First-principles data

With rSCAN, we obtain for C₄GeSi₅Sn₂ (Pm, #6) (remark: doubtful: it includes the strain energy of another functional's geometry) an energy of mixing from Ge3Si5C4 and Sn3Si5C4 in the Pm structure of 57.36 meV/atom.